We ran HSE06 on low-density amorphous InGaZnO₄ (4.75 g/cm³) with an O vacancy (30 sampled electron trap sites, E_F at the CBM) (remark: a learned potential made the glass; not checked against measurements) and found that its fraction of sites with stable charge state 0 is 87 % and its fraction of sites with stable charge state +2 is 13 %.